Computed values

With r2SCAN+rVV10, we obtain for C₅H₈N₂O [P1̄] a shear modulus of 9.3 GPa, a Young's modulus of 22.8 GPa, a Poisson ratio of 0.23, a density of 1.36 g/cm³, a hydrostatic bulk modulus of 12.2 GPa and a universal anisotropy index of 1.4.

Calculations on MgCo2NiC [P4/mmm] with DFT (r2SCAN) (remark: With all its spins parallel, the crystal lies 27 meV per spin above this order in r2SCAN, which is far more than in the model. So its spins don't follow the model, and none of these values can be relied on) yield a Curie Weiss temperature of 1040 K.